| formula | symmetry | case | theory | remark | result |
|---|---|---|---|---|---|
| intermetallic Ba3La | P4/mmm, no. 123 | - | r²SCAN | - | formation energy 0.13 eV per atom |
| Na3Li3TePo2 | Imm2, no. 44 | uniaxial strain ε = +2.25% along [001] | r²SCAN | - | maximum distance from Na to its first-shell neighbors 3.704 Å; ⟨ε⊥⟩ -0.583 % |
| intermetallic SrNi2Cu3 | P6/mmm, no. 191 | - | PET-OMat-S (machine-learned potential) | - | V/N 15.2 Å^3/atom |
| KRbMg3GeP4 | P2, no. 3 | - | rSCAN | doubtful: it includes the strain energy of another functional's geometry | mixing energy relative to Rb2Mg3GeP4 and K2Mg3GeP4 in the C222 structure 0.465 meV/atom |
| intermetallic V2WMo | Fm-3m, no. 225 | under an applied pressure of 3 GPa | GGA-PBEsol | without LO-TO splitting | ω_max(Γ) 301 cm-1 |
| LaIr3Pt2 | P6/mmm | - | r²SCAN+rVV10 | - | mean density of states in a window of roughly ±0.2 eV centred on EF 0.769 states/eV per atom |
| tin tungsten molybdenum sulfide SnWMoS6 | Cm, no. 8 | uniaxially strained by +2% along [010], zero transverse strain | rVV10 | without LO-TO splitting | ω_max(Γ) 390 cm-1 |
| BeZn4Se3Te2 | Imm2, no. 44 | - | HSE | - | calculated energy gap 2.23 eV |
| intermetallic MgLa2Y | P4/mmm, no. 123 | - | optB88-vdW | - | formation energy -0.01 eV per atom |
| Ga3BAsSb2P | Pm, no. 6 | - | GGA-PBEsol | without LO-TO splitting | ω_max(Γ) 636 cm-1 |
| PoCl | C2/m | +2.25% biaxial strain in the (001) plane | r²SCAN+rVV10 | - | V/N 31.5 Å^3/atom |
| In3Al2N2As3 | R3m, no. 160 | - | SevenNet-l3i5 (machine-learned potential) | - | V/N 20.9 Å^3/atom |
| rock-salt GaTe | Fm-3m | +2.25% shear strain between [001] and [110] | v2-sregTM | - | mean density of states in a window of roughly ±0.2 eV centred on EF 0.420 states/eV per atom; average Fermi velocity 10.74 10⁵ m/s |
| Zr4N2AsSb | P-6m2 | - | r²SCAN | - | resistivity ρ at 300 K 48.7 μΩ-cm |
| zinc chromium fluoride ZnCrF6 | R-3, no. 148 | - | PBEsol+DMFT | - | calculated energy gap 0.54 eV |
| Li2SnPbBr6 | Pm | - | r²SCAN+rVV10 | - | formation energy -1.41 eV per atom |
| cesium lead antimonide CsPbSb | R3m, no. 160 | - | HSE | - | calculated energy gap 0.56 eV |
| hafnium zirconium platinum selenide HfZrPtSe6 | P3m1, no. 156 | [11-20], [1-100] shear strain component = +3.38% | TPSS | doubtful: the gap is so narrow that the bands may be crossed or inverted | calculated energy gap 0.07 eV |
| titanium germanide Ti2Ge | P4/nmm, no. 129 | - | HSE | doubtful: it includes the strain energy of another functional's geometry | formation energy -0.63 eV per atom |
| Ga5As4Sb | R3m, no. 160 | - | optB86b-vdW | doubtful: it includes the strain energy of another functional's geometry | formation energy -0.25 eV per atom |
| V2SiO5 | I4_1/amd, no. 141 | uniaxial strain ε = -3% along [001] | GGA-PBEsol | without LO-TO splitting | ω_max(Γ) 967 cm-1 |
| Zr6AgGa | Pm-3 | - | TM | - | calculated energy gap 0.00 eV |
| Na4Cd2S2TeSe | Cm | - | rSCAN | - | average electron effective mass 0.16 m₀ |
| aluminum lead oxide AlPbO3 | P-31m, no. 162 | uniaxially strained by +1% along [11-20], zero transverse strain | r²SCAN | - | calculated minimum direct band gap 0.459 eV |